formula	system	functional	⁶⁷Zn quadrupolar coupling constant C_Q [MHz]	asymmetry parameter of the electric-field-gradient (EFG) tensor	Voronoi spin population of the atom [electrons]
wurtzite zinc monoxide	Li–vacancy complex (Li_Zn–V_Zn), charge -2, spin 1/2, about C1 symmetry, nucleus: Zn with 4 O at 1.94 to 1.99 Å, 3.48 Å from the atom with the most spin	HSE06	-7.27	0.39	-0.001